{"compound": "bare TiN(100) against amorphous SiO2 terminated by 4.1 OH per nm²", "system": "initial uptake of (1-ethyl-1,4-cyclohexadiene)(ethylbenzene)ruthenium after the inhibitor butanethiol (100 Pa; a full layer wherever it stays), P_prec = 10 Pa", "method": "transition-state theory on optB88-vdW//r²SCAN+rVV10 (no better than guessing on published processes)", "remark": "r2SCAN+rVV10 missed its lab check on sticking probabilities; first steps on ideal surfaces, not a film's selectivity; one patch of a glass that a learned potential made; the reference surface relaxed to a lower form; the slab has a lower form; this approach missed its lab check on selectivity; uptake on SiO2 is rough; uptake on TiN(100) may be too low", "lg of the uptake rate on TiN(100) relative to that on SiO2, at 150 °C": -75.5}